{"formula": "amorphous Ga2O3", "case": "Ga atom (bonded to 6 O at 1.90 to 2.14 Å), defect-free, quenched sample 4", "xc": "LAK on r2SCAN geometries", "remark": "such values missed their lab check; a learned potential made the glass", "⁷¹Ga quadrupolar coupling constant C_Q [MHz]": -15.4}
{"formula": "oxygen vacancy near the HfSiO₄/Si(001) interface", "case": "0.4 Å into the amorphous HfSiO4 from interface 1, the upper (001) face of Si against HfSiO4, total charge +1, reaction: H in the O vacancy → the vacancy + H on a nearby anion", "xc": "HSE06 + transition-state theory with a kT/h prefactor", "remark": "one path at one site in one model; not checked against measurements", "log10 of the forward rate constant (s⁻¹) from the ZPE-corrected barrier at 125 °C": -10.3, "log10 of the forward rate constant (s⁻¹) from the ZPE-corrected barrier at 400 °C": -0.6}
{"formula": "In-Ga-Zn oxide (amorphous, 1:1:4 metal atomic ratio)", "case": "Zn atom (bonded to 3 O; to 4 O without the defect; 2.36 Å from the defect) at an O vacancy holding one H (charge -1; as H on metal; the missing O was bonded to 1 Ga and 3 Zn; nearest metals Ga at 1.7 Å, Zn at 2.0 Å, Zn at 2.5 Å, Zn at 2.6 Å and Zn at 3.3 Å)", "xc": "LAK on r2SCAN geometries", "remark": "such values missed their lab check; a learned potential made the glass; it may ionize in a larger cell; metals trap two of the electrons, and in HSE06 such forms are almost never as stable as charge +1; includes a lasting rearrangement of the glass", "⁶⁷Zn quadrupole coupling constant (C_Q) [MHz]": 38.3}
{"formula": "monoclinic HfO₂", "case": "Hᵢ-C_{O} complex, charge 0, spin 1/2, on the O site with 3 Hf at a mean 2.08 Å, about C1 symmetry, nucleus: O with 4 Hf at 2.15 to 2.26 Å, 2.86 Å from the atom with the most spin", "xc": "HSE06", "remark": "this charge is never the stable one", "local p-channel spin population (PAW-sphere projection) [electrons]": 0.021}
{"formula": "gas-phase dissociative ionization e⁻ + Sn(OH)(Me-amd) → Sn(OH) + Me-amd⁺ (rearranged) + 2 e⁻", "case": "Me-amd: N,N'-dimethylacetamidinato", "xc": "ωB97M-V//ωB97X-D3(BJ)", "remark": "not checked against measurements", "thermodynamic energy threshold E_thr at 0 K [eV]": 11.66}
{"formula": "gas-phase reaction SEt → S + Et", "xc": "ωB97M(2)//PBE0-D3(BJ)", "remark": "not checked against measurements", "bond dissociation energy at 298 K (as an enthalpy) [kJ/mol]": 302.2}
{"formula": "wurtzite GaN doped with 37.5% Sc on the cation sites", "case": "zero stress, one Ga₃₀Sc₁₈N₄₈ special quasirandom structure (SQS)", "xc": "PBEsol", "remark": "not checked against measurements", "electromechanical coupling coefficient k_t² [%]": 11.2}
{"formula": "gaseous Mo(EtCp)", "case": "name: (ethylcyclopentadienyl)molybdenum", "xc": "ωB97X-D3(BJ)", "shortest central atom–ligand distance d(Mo–C) [Å]": 2.324, "maximum Mo–C distance (central atom to ligand) [Å]": 2.565}
{"formula": "amorphous InGaZnO4 with 6.9 OH per nm²", "case": "Ga atom (in Cl2Ga; bonded to 2 Cl, and to 2 O of the surface) of reacted GaCl3 (split into Cl2Ga (on O) and Cl (on Zn)), coverage 0.86 per nm²", "xc": "PBEsol ΔSCF on r2SCAN+rVV10 geometries", "remark": "its lab check passed, but had no case like this; one small patch, and a learned potential made the glass; the surface is metastable, as it has a lower form; its calibration, in a metal, may not carry over; other products may be lower", "Ga 2p3/2 XPS peak position on a binding-energy scale zeroed at the adsorbate-free surface's vacuum level and calibrated with one measured line [eV]": 1123.12}
{"formula": "dissociative electron ionisation of an isolated AlF₃ molecule into AlF₂⁺, atomic fluorine and 2 outgoing electrons", "xc": "PBE0-D3(BJ)//ωB97X-D3(BJ)", "remark": "not checked against measurements", "thermodynamic energy threshold E_thr at 0 K [eV]": 15.16}
{"formula": "the aqueous cleavage of the Si-O bond of SiF3-OGe(OH)3 (a cluster model of SiGe's oxide) by OH⁻", "case": "3 further explicit waters, etchant at 1 mol/L, associative path", "xc": "ωB97M-V/SMD//B3LYP-D4", "remark": "this method missed its lab check", "gas-phase electronic contribution to ΔG‡ at 25 °C [kJ/mol]": 128.2, "implicit-solvent correction to the activation free energy at 25 °C [kJ/mol]": -56.8, "zero-point energy contribution to the Gibbs free energy of activation at 25 °C [kJ/mol]": -14.1, "thermal enthalpy correction to ΔG‡ (excluding ZPE) at 25 °C [kJ/mol]": -4.8, "−TΔS contribution to ΔG‡ at 25 °C [kJ/mol]": 10.3}
{"formula": "Hf₀.₅Zr₀.₅O₂ (orthorhombic, (100) orientation) on SiO₂ (amorphous)", "case": "Zr atom (bonded to 7 O at 2.02 to 2.33 Å; 1.0 Å into the orthorhombic Hf0.5Zr0.5O2 from the interface) in a stack", "xc": "r2SCAN ΔSCF on HSE06 geometries", "remark": "atoms' shifts narrowly missed their lab check; one small model of the interface; the alloy is an ordered stand-in", "Zr 3d photoelectron peak shift in binding energy, zeroed at the mean line within the orthorhombic Hf₀.₅Zr₀.₅O₂ film [eV]": 0.02}
{"formula": "Pb2ZrTiO6", "sg": "R3m", "case": "interstitial Ni", "xc": "HSE06", "remark": "a lower state may be missing; this method missed its lab check on levels", "zero-phonon transition energy for hole capture by the q = +1 defect [eV]": 2.09, "Franck–Condon shift for hole capture at charge +1 [eV]": 0.66, "mean phonon energy E_ph for capture of a hole by the +1 charge state [meV]": 50, "classical nonradiative hole-trapping barrier (defect charge +1 before capture) [eV]": 0.76, "emission peak energy for radiative hole capture in charge state +1 [eV]": 1.43, "PL FWHM (300 K, hole capture, initial charge +1) [eV]": 0.50}
{"formula": "dissociation of GeH₂F into GeH₂ and F in the gas phase", "xc": "r2SCAN-D4//ωB97X-D3(BJ)", "remark": "not checked against measurements", "BDE at 0 K [eV]": 4.42}
{"formula": "cation-codoped polar orthorhombic ZrO₂ containing Al (6.25% of cation sites) and Ta (6.25% of cation sites)", "case": "(001) film, biaxial strain ε = -2%, one quasi-random cation arrangement in a Zr₂₈Al₂Ta₂O₆₄ cell", "xc": "PBEsol", "remark": "not checked against measurements", "direction-averaged clamped-strain static permittivity": 24.9, "film k value (static, out-of-plane, fixed strain)": 28.2, "tr(ε_∞)/3": 5.48, "low-frequency dielectric constant along [100], the long axis, at constant strain": 20.7, "static dielectric constant along b at fixed strain": 25.9, "ε_cc(0) at fixed strain, c being the polar axis": 28.2}
{"formula": "two-atom system of uncharged Li and Au in free space", "case": "lowest electronic state found, classical scattering, repulsive part of the potential, vs. center-of-mass energy", "xc": "scalar-relativistic PBE0", "remark": "not checked against measurements", "σ_MT(E = 100 eV) [Å²]": 2.21, "σ_MT(E = 300 eV) [Å²]": 1.19, "σ_MT(E = 1000 eV) [Å²]": 0.543, "σ_MT(E = 3000 eV) [Å²]": 0.230}